Al<sub>8</sub>C<sub>2</sub>S<sub>7</sub>O (Cm, #8) by r2SCAN => highest Γ-point phonon frequency of the simulation cell 755.5 cm⁻¹
Ag4TiTe3S (Cm) by HSE06 => highest Γ-point phonon frequency of the simulation cell 377.5 cm⁻¹, energy of mixing ΔE<sub>mix</sub> (reference states: Ag<sub>4</sub>TiTe<sub>4</sub> and Ag<sub>4</sub>TiS<sub>4</sub>, both in space group I-42m) 5.095 meV atom⁻¹
intermetallic HfV<sub>2</sub>Mn<sub>3</sub> (P4/mmm, #123) by SevenNet-0 (machine-learned potential) => highest Γ-point phonon frequency of the simulation cell 269.8 cm⁻¹
ordered AlAs<sub>0.5</sub>P<sub>0.5</sub> (P-4m2, #115) by r2SCAN => highest Γ-point phonon frequency of the simulation cell 416.9 cm⁻¹